1. V2O3 (P-1): r2SCAN+U and HSE06 strongest IR peak position 509 1/cm, intensity of the strongest IR band 1131 km/mol, sum of IR intensities 5151 km/mol, highest polar longitudinal optical phonon frequency 820 1/cm
2. monoclinic RbScCr₂O₈ (C2/m): r²SCAN Fröhlich α (electrons) 4.65, binding energy of the electron polaron 249 meV, electron polaron mass 6.7 mₑ, α_h 7.32, average LO phonon energy 51 meV
3. monoclinic ordered CuBSe₀.₅S₁.₅ (C2): r2SCAN+SOC intrinsic Seebeck coefficient at 900 K -485 μV K⁻¹
4. hexagonal boron nitride: r2SCAN+rVV10 specific isochoric heat capacity c_v at T = 298 K 0.783 J g⁻¹ K⁻¹